Within r2SCAN, Hf2PTe in P63/mmc is found to have a colour CIELAB (L*) of 69, a colour CIELAB (a*) of 6, a colour CIELAB (b*) of 6 and a colour CIELAB (C*) of 8. Within r2SCAN, HfCrIr2 in P4/mmm is found to have a mean Bader charge (Hf) of 1.79 e, a mean Bader charge (Cr) of 0.90 e and a mean Bader charge (Ir) of -1.35 e. BaZn2Al6 in P4/mmm was studied in r2SCAN, where its resistivity times mean free path along worst axis equals 29.2 ×10⁻¹⁶ Ω m². Within r2SCAN, La2AgZn3In4 in P-4m2 is found to have a unscreened plasma energy of free electrons of 4.48 eV, a least unscreened plasma energy over polarisations of 4.06 eV, a lowest plasmon of 11.75 eV, a plasmonic quality −ε1/ε2 at 633 nm of 0.17, a sunlight absorbed by an opaque piece of 40 % and a daylight through a 10 nm film of 23 %.